First-principles data

With r2SCAN, we obtain for Zr<sub>3</sub>SiN (space group Cmcm) a net magnetic moment μ of 0.0 Bohr magnetons per atom.
Calculations on LuCu<sub>2</sub>O<sub>4</sub> (space group I4<sub>1</sub>/a) with r2SCAN yield a net magnetic moment μ of 0.0 Bohr magnetons per atom.
Calculations on Mg<sub>2</sub>CoTa<sub>2</sub>O<sub>8</sub> (space group C2/c) with r2SCAN+U (remark: the magnetic order is undecided) yield a net magnetic moment μ of 0.2 Bohr magnetons per atom.
Calculations on Cs<sub>2</sub>Bi<sub>2</sub>O<sub>5</sub> (space group Imma) with HSE06 yield a net magnetic moment μ of 0.0 Bohr magnetons per atom.
Calculations on Mg2GaSbO6 (space group R3) with HSEsol yield a net magnetic moment μ of 0.0 Bohr magnetons per atom.
Calculations on MoP (space group Pnma) with r2SCAN yield a net magnetic moment μ of 0.0 Bohr magnetons per atom.
Calculations on CsNdMnS3 (space group Cmcm) with r2SCAN+rVV10 (remark: 4f moments left out) yield a net magnetic moment μ of 0.0 Bohr magnetons per atom.
With r2SCAN, we obtain for CuMoO<sub>4</sub>-III a net magnetic moment μ of 0.0 Bohr magnetons per atom.
Calculations on CaHg2Bi (space group I4/mmm) with r2SCAN yield a net magnetic moment μ of 0.0 Bohr magnetons per atom.
Calculations on BaZnV2O7 (space group P2_1/c) with r2SCAN+U yield a net magnetic moment μ of 0.0 Bohr magnetons per atom.
With r2SCAN+rVV10, we obtain for TaVW (space group Imma) a net magnetic moment μ of 0.0 Bohr magnetons per atom.
Calculations on CaNiIn<sub>2</sub> (space group Cmcm) with r2SCAN+rVV10 yield a net magnetic moment μ of 0.0 Bohr magnetons per atom.